Computed values

A C atom (in C3H7O; bonded to 3 H and C; one of 2 alike) of reacted acetone (turned into C3H7O (with H from the slab, on Si)) on Si(100)-(2×1) with one OH and one H coadsorbed on each dimer in a non-alternating arrangement along the row (coverage 0.85 per nm²) was studied in r2SCAN on r2SCAN+rVV10 geometries (remark: other products may be lower), where its net Bader charge of the carbon atom in the ground state equals 0.06 e, its Bader charge on C in the core-hole state, including the charge of the hole equals -1.08 e and its ΔN_Bader of the adsorbate (core-hole state minus ground state, overestimates charge transfer) equals 0.12.